Simulation summary

Q: What does HSE06 hybrid DFT give for Sr replacing Al in luzonite Ga$_{0.75}$Al$_{0.25}$As (chemically ordered alloy, elemental reservoirs (Δμ$_i$ = 0 for all species)) (remark: a lower state may be missing; not checked against measurements)?
A: The defect formation energy at mid-gap is 1.58 eV, the ground-state defect charge for E$_F$ − E$_V$ = E$_g$/2 is -1 e, the formation energy (charge 0, Fermi level at VBM) is 1.97 eV and the formation energy (charge -1, Fermi level at VBM) is 2.42 eV.

Q: What does r2SCAN+rVV10 with HSE06 band edges give for Mo replacing Ge in ordered GeSe$_{0.75}$S$_{0.25}$ in No. 2 (ordered alloy phase, 2i site with 1 S and 2 Se in the first coordination shell, ⟨d⟩ = 2.53 Å, atoms exchanged with pure-element reservoirs) (remark: not checked against measurements)?
A: The defect formation energy at mid-gap is 0.99 eV and the ground-state defect charge for E$_F$ − E$_V$ = E$_g$/2 is 0.00 e.

Q: What does HSE06 hybrid DFT give for Bi replacing Se in ordered GeSe$_{0.25}$S$_{0.75}$ in No. 2 (chemically ordered alloy, elemental reservoirs (Δμ$_i$ = 0 for all species)) (remark: not checked against measurements)?
A: The defect formation energy at mid-gap is 1.91 eV, the ground-state defect charge for E$_F$ − E$_V$ = E$_g$/2 is -1 e, the formation energy (charge +1, Fermi level at VBM) is 1.84 eV, the formation energy (charge 0, Fermi level at VBM) is 2.17 eV and the formation energy (charge -1, Fermi level at VBM) is 2.72 eV.

Task: estimate the rev-vdW-DF2 with HSE06 band edges result for Pd replacing Li in ferroelectric lithium tantalate (using elemental reference phases for the atomic chemical potentials) (remark: not checked against measurements).
Answer: defect formation energy at mid-gap 4.91 eV and ground-state defect charge for E$_F$ − E$_V$ = E$_g$/2 1 e

Task: estimate the HSE06 hybrid DFT result for Li replacing Al in zinc-blende aluminum antimonide (using elemental reference phases for the atomic chemical potentials) (remark: not checked against measurements).
Answer: defect formation energy at mid-gap 0.53 eV, ground-state defect charge for E$_F$ − E$_V$ = E$_g$/2 -2 e, formation energy (charge -1, Fermi level at VBM) 1.70 eV and formation energy (charge -2, Fermi level at VBM) 2.29 eV

Q: What does r2SCAN with HSE06 band edges give for Re replacing Ti in rutile (titanium dioxide) (using elemental reference phases for the atomic chemical potentials) (remark: not checked against measurements)?
A: The defect formation energy at mid-gap is 3.73 eV and the ground-state defect charge for E$_F$ − E$_V$ = E$_g$/2 is 3 e.

Task: estimate the rev-vdW-DF2 with HSE06 band edges result for Zn replacing Nb in B-niobium pentoxide in No. 15 (using elemental reference phases for the atomic chemical potentials) (remark: not checked against measurements).
Answer: defect formation energy at mid-gap 7.65 eV and ground-state defect charge for E$_F$ − E$_V$ = E$_g$/2 -3 e

Task: estimate the HSE06 hybrid DFT result for Y on Mg's site in MgZnO2 in Pmc21 (an ordered alloy, with the pure elements as reservoirs) (remark: a hybrid suits this metal reservoir poorly; not checked against measurements).
Answer: defect formation energy at mid-gap -2.41 eV, ground-state defect charge for E$_F$ − E$_V$ = E$_g$/2 1 e and formation energy (charge +1, Fermi level at VBM) -4.34 eV

Q: What does r2SCAN with HSE06 band edges give for Ce on In's site in InAl3P4 in P-43m (an ordered alloy, with the pure elements as reservoirs) (remark: not checked against measurements)?
A: The defect formation energy at mid-gap is -0.17 eV and the ground-state defect charge for E$_F$ − E$_V$ = E$_g$/2 is 0.00 e.

Q: What does r2SCAN+rVV10 with HSE06 band edges give for Ca replacing Mg in ordered Mg$_{0.5}$Zn$_{0.5}$Se in No. 115 (chemically ordered alloy, elemental reservoirs (Δμ$_i$ = 0 for all species)) (remark: not checked against measurements)?
A: The defect formation energy at mid-gap is -0.62 eV and the ground-state defect charge for E$_F$ − E$_V$ = E$_g$/2 is 0.00 e.

Task: estimate the r2SCAN with HSE06 band edges result for Mn replacing Mg in tetragonal magnesium fluoride (using elemental reference phases for the atomic chemical potentials) (remark: not checked against measurements).
Answer: defect formation energy at mid-gap 2.83 eV and ground-state defect charge for E$_F$ − E$_V$ = E$_g$/2 0.00 e

Task: estimate the rev-vdW-DF2 with HSE06 band edges result for Au replacing Al in ordered In$_{0.75}$Al$_{0.25}$As in No. 215 (chemically ordered alloy, elemental reservoirs (Δμ$_i$ = 0 for all species)) (remark: a lower state may be missing; not checked against measurements).
Answer: defect formation energy at mid-gap 2.46 eV and ground-state defect charge for E$_F$ − E$_V$ = E$_g$/2 0.00 e

Q: What does HSE06 hybrid DFT give for Ir replacing Sr in ferroelectric strontium bismuth tantalate (using elemental reference phases for the atomic chemical potentials) (remark: a hybrid suits this metal reservoir poorly; not checked against measurements)?
A: The defect formation energy at mid-gap is 7.84 eV, the ground-state defect charge for E$_F$ − E$_V$ = E$_g$/2 is 1 e, the formation energy (charge +3, Fermi level at VBM) is 3.58 eV, the formation energy (charge +2, Fermi level at VBM) is 4.64 eV, the formation energy (charge +1, Fermi level at VBM) is 5.96 eV and the formation energy (charge -1, Fermi level at VBM) is 11.44 eV.

Task: estimate the HSE06 hybrid DFT result for Ta replacing Al in ordered In$_{0.25}$Al$_{0.75}$As in No. 215 (chemically ordered alloy, elemental reservoirs (Δμ$_i$ = 0 for all species)) (remark: a hybrid suits this metal reservoir poorly; not checked against measurements).
Answer: defect formation energy at mid-gap 2.69 eV, ground-state defect charge for E$_F$ − E$_V$ = E$_g$/2 0.00 e, formation energy (charge +2, Fermi level at VBM) 1.29 eV, formation energy (charge +1, Fermi level at VBM) 1.66 eV, formation energy (charge 0, Fermi level at VBM) 2.69 eV and formation energy (charge -1, Fermi level at VBM) 4.83 eV

Q: What does HSE06 hybrid DFT give for Sr on Zn's site in MgZn3Se4 in P-43m (an ordered alloy, with the pure elements as reservoirs) (remark: not checked against measurements)?
A: The defect formation energy at mid-gap is -1.21 eV, the ground-state defect charge for E$_F$ − E$_V$ = E$_g$/2 is 0.00 e and the formation energy (charge 0, Fermi level at VBM) is -1.21 eV.

Q: What does r2SCAN with HSE06 band edges give for a Pd interstitial defect in rhombohedral barium titanate (using elemental reference phases for the atomic chemical potentials) (remark: a lower state may be missing; not checked against measurements)?
A: The defect formation energy at mid-gap is 3.57 eV and the ground-state defect charge for E$_F$ − E$_V$ = E$_g$/2 is 2 e.